Calculated properties

tetragonal zirconia, fluorine at an interstitial site by DD-RSH-CAM -> nearest-neighbour distance d_NN of F (neighbour: Zr), charge +3 2.07 angstrom, nearest-neighbour distance d_NN of F (neighbour: Zr), charge +1 2.12 angstrom, nearest-neighbour distance d_NN of F (neighbour: O), charge -1 2.35 angstrom